crystal	space group	theory	result
TiCu2Zn	F-43m	WC	formation energy from the elements -0.1 eV atom⁻¹
YGaCO	R-3m	DD-r²SCANH	calculated minimum direct band gap 2.811 eV